Ba4Bi2O(100) slab (I4mm), 10.4 Å film / DFT-r2SCAN / average nearest-neighbor distance 2.982 angstrom / slab thickness between the outermost nuclei 8.696 angstrom / minimum distance between any two atoms 2.558 angstrom
Sc2PtPdGa4 (Amm2), (010) surface, 8.4 Å film / DFT-r2SCAN / average nearest-neighbor distance 2.601 angstrom / slab thickness between the outermost nuclei 6.491 angstrom / minimum distance between any two atoms 2.525 angstrom
RhY2Zn6(11-20) slab (P-3m1), 5.6 Å film / DFT-r2SCAN / average nearest-neighbor distance 2.567 angstrom / slab thickness between the outermost nuclei 5.416 angstrom / minimum distance between any two atoms 2.455 angstrom
RbScO2, (110) film, about 10 Å thick (on the ordered crystal's own axes), with Cs for the outermost Rb / DFT-PBEsol / average nearest-neighbor distance 2.158 angstrom / geometric thickness (center to center of the outermost atoms) 9.064 angstrom / separation between a replacement atom and the closest atom in the rest of the thin film 2.982 angstrom
Ag3AsSe4 (Pmn21), (100) surface, 8.0 Å film / DFT-r2SCAN / average nearest-neighbor distance 2.454 angstrom / slab thickness between the outermost nuclei 7.276 angstrom / minimum distance between any two atoms 2.394 angstrom
Ir5Ta(010) slab (Cmmm), 11.6 Å film / DFT-r2SCAN / average nearest-neighbor distance 2.666 angstrom / slab thickness between the outermost nuclei 9.494 angstrom / minimum distance between any two atoms 2.631 angstrom
AlMnSi(001) slab (P4/nmm), 22.8 Å film / DFT-PBEsol / average nearest-neighbor distance 2.441 angstrom / slab thickness between the outermost nuclei 20.67 angstrom / minimum distance between any two atoms 2.392 angstrom
Mo2C (P-31m), (10-10) surface, 9.0 Å film / DFT-r2SCAN / average nearest-neighbor distance 2.058 angstrom / slab thickness between the outermost nuclei 7.598 angstrom / minimum distance between any two atoms 2.000 angstrom
Hf2S3Se (P-3m1), nanosheet, 2 layers / HSE06+D3 / average nearest-neighbor distance 2.555 angstrom / geometric thickness (center to center of the outermost atoms) 9.427 angstrom / average spacing between adjacent layers 6.187 angstrom
Cu6Pt(10-11) slab (R-3), 12.9 Å film / DFT-r2SCAN / average nearest-neighbor distance 2.493 angstrom / slab thickness between the outermost nuclei 11.98 angstrom / minimum distance between any two atoms 2.431 angstrom
Pd2CuIn (P3m1), (11-20) surface, 5.8 Å film / DFT-r2SCAN / average nearest-neighbor distance 2.566 angstrom / slab thickness between the outermost nuclei 5.207 angstrom / minimum distance between any two atoms 2.463 angstrom
La2MgMnO6(11-20) slab (R-3), 11.0 Å film / DFT-HSE06 / average nearest-neighbor distance 1.978 angstrom / slab thickness between the outermost nuclei 10.17 angstrom / minimum distance between any two atoms 1.770 angstrom